Calculated properties

With DFT (r2SCAN), we obtain for perovskite CrErO3 a K_0 of 215 GPa.